## Hf2Se [P63/mmc], (0001) surface
r2SCAN meta-GGA results
work function: 4.9 eV

## ScZr4N [C2/c], (20-1) surface
r2SCAN meta-GGA results
work function: 4.1 eV

## LiY6Ni2(011) surface [Immm, No. 71], non-spin-polarized
DFT (PBEsol) results
work function: 3.0 eV

## B2 MnZn [Pm-3m], (110) surface
r2SCAN meta-GGA results
work function: 4.6 eV

## D022 NbAl3 [I4/mmm], (110) surface
r2SCAN+rVV10 results
work function: 4.1 eV

## Zr6ON2(213) surface [Pnnm, No. 58]
r2SCAN meta-GGA results
work function: 3.1 eV

## Bi3OTe3 [P63/m], (0001) surface
r2SCAN+rVV10 results
work function: 4.1 eV

## La6ZrO12(31-42) surface [R-3, No. 148]
r2SCAN meta-GGA results
work function: 4.5 eV